At the r²SCAN level, BaLa2Si6 (space group P6/mmm) shows a shear modulus of 25.4 GPa, a Young's modulus of 67.9 GPa, a Poisson ratio of 0.34, a density of 4.72 g/cm³, a hydrostatic bulk modulus of 70.3 GPa and a universal anisotropy index of 5.3.

According to r²SCAN, GeRuY (space group I4/mmm, No. 139) has a shear modulus of 61.2 GPa, a Young's modulus of 151 GPa, a Poisson ratio of 0.23, a density of 7.34 g/cm³, a hydrostatic bulk modulus of 93.4 GPa and a universal anisotropy index of 0.64.

According to r²SCAN, Zr2V4Ga3N3 (space group C2/c) has a shear modulus of 114 GPa, a Young's modulus of 273 GPa, a Poisson ratio of 0.20, a density of 6.90 g/cm³, a hydrostatic bulk modulus of 151 GPa and a universal anisotropy index of 0.01.

At the r²SCAN level, Mo5Ta7 (space group Cmmm, No. 65) shows a shear modulus of 75.1 GPa, a Young's modulus of 203 GPa, a Poisson ratio of 0.35, a density of 14.3 g/cm³, a hydrostatic bulk modulus of 230 GPa and a universal anisotropy index of 0.18.

According to r2SCAN+rVV10, Ba2MnS4 (space group Pnma, No. 62) has a shear modulus of 18.5 GPa, a Young's modulus of 48.5 GPa, a Poisson ratio of 0.31, a density of 4.25 g/cm³, a hydrostatic bulk modulus of 42.2 GPa and a universal anisotropy index of 0.33.

According to r²SCAN, Ni4P4Sc3 (space group Immm, No. 71) has a shear modulus of 98.8 GPa, a Young's modulus of 246 GPa, a Poisson ratio of 0.25, a density of 5.59 g/cm³, a hydrostatic bulk modulus of 161 GPa and a universal anisotropy index of 0.20.

According to r²SCAN, Ag2GaMg2 (space group C2/m, No. 12) has a shear modulus of 31.7 GPa, a Young's modulus of 82.6 GPa, a Poisson ratio of 0.30, a density of 6.12 g/cm³, a hydrostatic bulk modulus of 69.6 GPa and a universal anisotropy index of 1.0.

According to r²SCAN, Ag2CuIn4 (space group C2/m, No. 12) has a shear modulus of 19.2 GPa, a Young's modulus of 52.6 GPa, a Poisson ratio of 0.37, a density of 8.30 g/cm³, a hydrostatic bulk modulus of 66.9 GPa and a universal anisotropy index of 0.51.

According to r²SCAN, Cu3Mg2Pd3 (space group Pmmm, No. 47) has a shear modulus of 54.1 GPa, a Young's modulus of 143 GPa, a Poisson ratio of 0.32, a density of 8.32 g/cm³, a hydrostatic bulk modulus of 131 GPa and a universal anisotropy index of 1.6.

According to r²SCAN, Mg5GaSn (space group P4/mmm) has a shear modulus of 23.3 GPa, a Young's modulus of 60.0 GPa, a Poisson ratio of 0.29, a density of 3.34 g/cm³, a hydrostatic bulk modulus of 47.4 GPa and a universal anisotropy index of 0.32.

In experiments on AsCoS (Pca21), the density is 6.33 g/cm³ (cobaltite, from specific gravity). According to r²SCAN, cobaltite (AsCoS) has a shear modulus of 120 GPa, a Young's modulus of 281 GPa, a Poisson ratio of 0.17, a density of 6.41 g/cm³, a hydrostatic bulk modulus of 143 GPa and a universal anisotropy index of 0.19.

At the r²SCAN level, GeNbZr2 (space group P4/mmm, No. 123) shows a shear modulus of 49.4 GPa, a Young's modulus of 131 GPa, a Poisson ratio of 0.33, a density of 7.46 g/cm³, a hydrostatic bulk modulus of 128 GPa and a universal anisotropy index of 0.47.

At the r²SCAN level, GaIrNb2 (space group Pmmm, No. 47) shows a shear modulus of 89.0 GPa, a Young's modulus of 234 GPa, a Poisson ratio of 0.32, a density of 11.6 g/cm³, a hydrostatic bulk modulus of 212 GPa and a universal anisotropy index of 2.0.

According to r2SCAN+rVV10, Ba3ZnIn (space group Cmcm) has a shear modulus of 11.1 GPa, a Young's modulus of 27.3 GPa, a Poisson ratio of 0.23, a density of 4.78 g/cm³, a hydrostatic bulk modulus of 16.5 GPa and a universal anisotropy index of 0.47.

At the r2SCAN+rVV10 level, Ag2CeTe4Tl2 (space group C2/m, No. 12) shows a shear modulus of 15.5 GPa, a Young's modulus of 40.4 GPa, a Poisson ratio of 0.31, a density of 7.77 g/cm³, a hydrostatic bulk modulus of 34.7 GPa and a universal anisotropy index of 0.85.

At the r²SCAN level, HfNbSi2As2 (space group P4mm) shows a shear modulus of 95.7 GPa, a Young's modulus of 236 GPa, a Poisson ratio of 0.23, a density of 7.82 g/cm³, a hydrostatic bulk modulus of 146 GPa and a universal anisotropy index of 0.28.

According to r²SCAN, GaS5Y5 (space group C2/m, No. 12) has a shear modulus of 45.1 GPa, a Young's modulus of 111 GPa, a Poisson ratio of 0.23, a density of 4.21 g/cm³, a hydrostatic bulk modulus of 67.4 GPa and a universal anisotropy index of 0.56.

According to r²SCAN, Al2Au3CuZr2 (space group P3m1, No. 156) has a shear modulus of 57.8 GPa, a Young's modulus of 153 GPa, a Poisson ratio of 0.33, a density of 10.4 g/cm³, a hydrostatic bulk modulus of 146 GPa and a universal anisotropy index of 0.02.

In the lab, Cu2MoO4(SeO3) (P21/c) shows a density of 4.607 g/cm³ (calculated from unit cell, X-ray). At the r2SCAN+rVV10 level, Cu2MoO4(SeO3) (space group P21/c) shows a shear modulus of 27.0 GPa, a Young's modulus of 70.8 GPa, a Poisson ratio of 0.31, a density of 4.71 g/cm³, a hydrostatic bulk modulus of 54.1 GPa and a universal anisotropy index of 2.9.

According to r2SCAN+rVV10, CuO7Se2V (space group P21/c, No. 14) has a shear modulus of 25.8 GPa, a Young's modulus of 64.0 GPa, a Poisson ratio of 0.24, a density of 4.45 g/cm³, a hydrostatic bulk modulus of 35.2 GPa and a universal anisotropy index of 2.9.

At the r²SCAN level, Al2GaZn (space group P4/mmm, No. 123) shows a shear modulus of 24.7 GPa, a Young's modulus of 67.3 GPa, a Poisson ratio of 0.36, a density of 4.95 g/cm³, a hydrostatic bulk modulus of 81.8 GPa and a universal anisotropy index of 0.15.

At the r²SCAN level, MoNb14V (space group P4/mmm, No. 123) shows a shear modulus of 30.6 GPa, a Young's modulus of 86.6 GPa, a Poisson ratio of 0.42, a density of 8.51 g/cm³, a hydrostatic bulk modulus of 174 GPa and a universal anisotropy index of 2.5.

According to r²SCAN, AgF6Ta (space group P-31c, No. 163) has a shear modulus of 4.8 GPa, a Young's modulus of 12.5 GPa, a Poisson ratio of 0.29, a density of 5.12 g/cm³, a hydrostatic bulk modulus of 9.0 GPa and a universal anisotropy index of 5.2.

At the r²SCAN level, BrF4Na (space group I4/mcm, No. 140) shows a shear modulus of 17.0 GPa, a Young's modulus of 43.7 GPa, a Poisson ratio of 0.29, a density of 3.50 g/cm³, a hydrostatic bulk modulus of 33.7 GPa and a universal anisotropy index of 1.3.